| Formula | Symmetry | Theory | Remark | Net moment [μB/atom] |
|---|---|---|---|---|
| PrIr2P2 | P4/nmm | r2SCAN | 4f moments left out | 0.00 |
| HfTiGe2S2 | P4/nmm | r2SCAN | - | 0.00 |
| BaSr2S3 | I4/mmm | r2SCAN | - | 0.00 |
| NbO2(NO3) | P21/m | r2SCAN+rVV10 | - | 0.00 |